Calculated properties

When the (001) facet of cobalt monogermanide (space group No. 62) (6.0 Å film) is calculated with LDA (remark: doubtful: it includes the strain energy of another functional's geometry), the surface energy per unit area is 2.2 J m⁻².
When Cu substituting for Au in Ni2AuIn (space group P4/mmm) (1 in 8) is calculated with r²SCAN+rVV10, the ΔE_sub is 0.3 eV.